Task: estimate the r²SCAN result for the (20-1) face of Ti8CN3 [C2/m].
Answer: adsorption energy of whole NH3 in r2SCAN -0.93 eV

Task: estimate the r²SCAN result for the (100) face of InNi4Zr [F-43m].
Answer: adsorption energy of whole NH3 in r2SCAN -1.23 eV

Q: What does r²SCAN give for the (100) face of Ga2Bi5O12 [C2/m]?
A: The adsorption energy of whole NH3 in r2SCAN is -0.53 eV.

Q: What does r²SCAN give for the (101) face of Sc2Ge [Pnma]?
A: The adsorption energy of whole NH3 in r2SCAN is -1.17 eV.

Task: estimate the r²SCAN result for the (100) face of SnGe [F-43m].
Answer: adsorption energy of whole NH3 in r2SCAN -0.98 eV

Task: estimate the r²SCAN result for the (110) surface of SrCd [Pm-3m].
Answer: adsorption energy of whole NH3 in r2SCAN -0.69 eV

Task: estimate the r²SCAN result for the (100) face of gersdorffite (nickel arsenide sulfide) [P213].
Answer: adsorption energy of whole NH3 in r2SCAN -0.66 eV

Q: What does r²SCAN give for the (010) face of In3Ba7O2 [Cmmm]?
A: The adsorption energy of whole NH3 in r2SCAN is -0.44 eV.

Task: estimate the r²SCAN result for the (010) face of Hg5Gd [Cmmm].
Answer: adsorption energy of whole NH3 in r2SCAN -0.22 eV

Q: What does r²SCAN give for the (010) face of Au3LaCa2 [Cmmm]?
A: The adsorption energy of whole NH3 in r2SCAN is -0.78 eV.

Q: What does r²SCAN give for the (010) face of Hf3CN2 [Immm]?
A: The adsorption energy of whole NH3 in r2SCAN is -0.85 eV.

Q: What does r²SCAN give for the (0001) surface of Ba5Zn5In [P-6m2]?
A: The adsorption energy of whole NH3 in r2SCAN is -0.58 eV.

Task: estimate the r²SCAN result for the (100) face of antiperovskite Co3MgC.
Answer: adsorption energy of whole NH3 in r2SCAN -0.85 eV

Task: estimate the r²SCAN result for the (110) face of yttrium disilicide [I4/mmm].
Answer: adsorption energy of whole NH3 in r2SCAN -1.03 eV

Task: estimate the r²SCAN result for the (01-12) face of Ni6HfSi4 [R-3m].
Answer: adsorption energy of whole NH3 in r2SCAN -0.58 eV

Task: estimate the r²SCAN result for the (010) face of InBa [Cmcm].
Answer: adsorption energy of whole NH3 in r2SCAN -0.61 eV